Simulation summary

| crystal | space group | system | theory | remark | result |
|---|---|---|---|---|---|
| Hf₄N₇Zr₃ | C2/m | neutral Zr-on-Hf antisite (site 2 of 2), 42-atom supercell | N12 | - | density of electronic states g(E) within roughly 0.4 eV on either side of the Fermi level 0.327 states/eV per atom |
| CuMnZrS4 | Imma | - | HSE06 | - | density of electronic states g(E) within roughly 0.4 eV on either side of the Fermi level 0.214 states/eV per atom; spin polarization near the Fermi level 97.19 %; maximum spin magnetic moment on a single atom 4.166 μ_B |
| CoPtTiW | Pmmm | neutral Pt vacancy defect, 32-atom supercell | HSE12s | - | density of electronic states g(E) within roughly 0.4 eV on either side of the Fermi level 0.639 states/eV per atom |
| Nb₅Se₄ | I4/m | - | GFN1-xTB (tight binding) | - | density of electronic states g(E) within roughly 0.4 eV on either side of the Fermi level 1.450 states/eV per atom |
| ordered BaInAs₀.₂₅P₀.₇₅ | Pm | - | LDA | - | density of electronic states g(E) within roughly 0.4 eV on either side of the Fermi level 0.216 states/eV per atom |
| Ga₂NSc₆ | Fm3̄m | Ge-for-Ga substitution, 1/8 substitution | PBEsol | - | density of electronic states g(E) within roughly 0.4 eV on either side of the Fermi level 0.858 states/eV per atom |
| CuHf₅Pb₃ | P6₃/mcm | Ta-for-Hf substitution (8-fold site), doped with 10% tantalum | optB88-vdW | - | density of electronic states g(E) within roughly 0.4 eV on either side of the Fermi level 0.700 states/eV per atom |
| HfPdNiAl | P63mc | - | MS-B86bl | - | density of electronic states g(E) within roughly 0.4 eV on either side of the Fermi level 0.529 states/eV per atom |
| BiGeLa₄Te₂ | P2/m | In-for-Bi substitution, 1/4 substitution | HISS | - | density of electronic states g(E) within roughly 0.4 eV on either side of the Fermi level 0.231 states/eV per atom |
| Pt₂TaW | C2/m | - | SCAN | - | density of electronic states g(E) within roughly 0.4 eV on either side of the Fermi level 0.602 states/eV per atom |
| AgPdSn₄ | P4/mmm | Pb-for-Sn substitution, 1/16 substitution | PBEsol | doubtful | density of electronic states g(E) within roughly 0.4 eV on either side of the Fermi level 0.464 states/eV per atom |
| IrNiY₂ | Fm3̄m | neutral Ni vacancy defect, 32-atom supercell | r2SCAN | - | density of electronic states g(E) within roughly 0.4 eV on either side of the Fermi level 0.513 states/eV per atom |
| Ti2WCu | P4/mmm | neutral W vacancy, 32-atom cell | r2SCAN | - | density of electronic states g(E) within roughly 0.4 eV on either side of the Fermi level 1.000 states/eV per atom |
| Ag2ZnF5 | Cmcm | - | PBEsol | - | density of electronic states g(E) within roughly 0.4 eV on either side of the Fermi level 0.483 states/eV per atom; isotropic shear modulus μ (Hill approximation) 10.85 GPa; E_VRH 30.19 GPa; Poisson's ratio (Hill) 0.392; polycrystalline longitudinal elastic wave velocity vl 3.471 km/s; speed of sound (shear waves, polycrystal) 1.464 km/s |
| Co₂Ni₃Si₁₀ | I4/mmm | Al-for-Si substitution (site 3 of 3), doped with 10% aluminum | r2SCAN | - | density of electronic states g(E) within roughly 0.4 eV on either side of the Fermi level 0.191 states/eV per atom |
| In₃LiNb₄Ru₈ | Pm3̄m | - | r2SCAN | - | density of electronic states g(E) within roughly 0.4 eV on either side of the Fermi level 0.556 states/eV per atom; ΔE_mix vs. Fm3̄m NbRu₂Li and Fm3̄m NbRu₂In 16.24 meV/atom |
| Mo₂NbSe₈W | Imm2 | neutral Se vacancy defect (site 3 of 4), 24-atom supercell | optB88-vdW | - | density of electronic states g(E) within roughly 0.4 eV on either side of the Fermi level 0.389 states/eV per atom |
| AlCu₂S₃ | Cc | Si-for-Al substitution, 1/6 substitution | r2SCAN | - | density of electronic states g(E) within roughly 0.4 eV on either side of the Fermi level 0.476 states/eV per atom |
| Rh₆VZr | P4/mmm | neutral Rh-on-vanadium antisite, 32-atom supercell | PBEsol | - | density of electronic states g(E) within roughly 0.4 eV on either side of the Fermi level 0.874 states/eV per atom |
| C₅Ta₃TiV | R3m | - | BLYP | - | density of electronic states g(E) within roughly 0.4 eV on either side of the Fermi level 0.367 states/eV per atom |
| Co₄TiV₂₇ | I4/mmm | - | TM | - | density of electronic states g(E) within roughly 0.4 eV on either side of the Fermi level 1.351 states/eV per atom |
| Mg2Ir3Zn3 | Amm2 | neutral N interstitial, 24-atom cell | LDA | - | density of electronic states g(E) within roughly 0.4 eV on either side of the Fermi level 0.511 states/eV per atom |
| MnAl2 | Cmcm | - | r2SCAN+rVV10 | not the ground state | density of electronic states g(E) within roughly 0.4 eV on either side of the Fermi level 0.435 states/eV per atom; spin polarization near the Fermi level -29.62 %; maximum spin magnetic moment on a single atom 2.740 μ_B |
| ordered Hf₀.₂Zr₀.₆Ti₀.₂N | I4mm | O-for-N substitution (next to 1 Hf, 1 Ti and 4 Zr), doped with 20% oxygen | LDA | - | density of electronic states g(E) within roughly 0.4 eV on either side of the Fermi level 0.375 states/eV per atom |